* wurtzite aluminum nitride, Ga(Al)–O(N) pair, charge -1, C1 but nearly Cs symmetry: HSE06 at r2SCAN's lattice mean distance from O to 3 Al neighbours (for the defect's O) 1.804 Å